Formula, Space group, System, Theory, Remark, Surface energy σ [J m-2]
MnP-type ZrTe, Pnma, "(100) surface, 7.4 Å film", optB88-vdW, doubtful: it includes the strain energy of another functional's geometry, 1.2
(100) ordered GaP0.5As0.5 surface, C2/m, thickness t = 13.1 Å, MACE-MPA-0 (machine-learned potential), -, 0.7